First-principles data

Crystal & Space group & System & Method & Calculated minimum direct energy gap [eV] \\
\hline
ZnMg₂O₃ & P3m1 & -0.8% biaxial strain in the (0001) plane & GGA-PBEsol & 1.929 \\